## orthorhombic La2Rh4NiAs3 [No. 21]
AM05 results
density of states N(E) averaged over approximately EF ± 0.4 eV: 0.830 states/eV per atom
spin polarization near the Fermi level: -5.38 %
max. atomic spin moment ms: 0.229 Bohr magnetons

## monoclinic CaLa2CSn [No. 10]
LDA results
density of states N(E) averaged over approximately EF ± 0.4 eV: 0.361 states/eV per atom

## Ni6Zn2Ge [P-62m], neutral Ni vacancy (13-fold site), 27-atom cell
r²SCAN results
density of states N(E) averaged over approximately EF ± 0.4 eV: 0.819 states/eV per atom

## ScNi4Au [F-43m], neutral Ni vacancy, 24-atom cell
HISS results
density of states N(E) averaged over approximately EF ± 0.4 eV: 0.302 states/eV per atom
spin polarization near the Fermi level: 8.79 %
M_tot per cell: 9.486 Bohr magnetons
max. atomic spin moment ms: 0.869 Bohr magnetons